tetragonal LiBe₂AlTe₄ (I4̄2m) by r2SCAN -> shear modulus 26 GPa, Young's modulus 65 GPa
AgCuBeSiTe4 (I-4) by HSE06 -> calculated band gap 1.75 eV
triclinic Bi₈In₃RuTa₃WO₂₈ (P1) by HSE06 -> calculated least direct gap 1.53 eV, calculated band gap with spin-orbit coupling 1.32 eV, density 8.70 g/cm³, energy above competing phases 47 meV/atom
trigonal WRe₃ON₇H₄ (P3m1) by HSE06 -> calculated band gap 0.32 eV
orthorhombic CuSn₂As₃ (Cmc2₁) by r2SCAN+rVV10 -> formation energy -0.01 eV per atom
orthorhombic Mg₃Cr₂F₁₂ (P2₁2₁2) by r2SCAN -> bulk modulus 81 GPa
rock salt holmium monosulfide by HSE06 -> formation energy -2.15 eV per atom
tetragonal Be₃CdPo₄ (I4̄2m) by r2SCAN -> formation energy -0.16 eV per atom